Computed values

1. thermal ALD of MoSi2 on Mo/Si-terminated tetragonal MoSi2(110) from MoF5, then SiH2I2, doses: 10 Pa for 2 s then 100 Pa for 10 s, with 5 s purges: a mean-field microkinetic model on r²SCAN+rVV10//rev-vdW-DF2 (worse than guessing on published processes) (remark: this model missed its lab check; growth from the precursor alone may be false; some by-products' volatility is assumed; no growth of MoSi2; that may be false, as this functional puts deposition too far uphill) net growth per cycle (GPC) of Mo at 100 °C 0.00 atoms/nm², net growth per cycle (GPC) of Si at 100 °C 0.00 atoms/nm²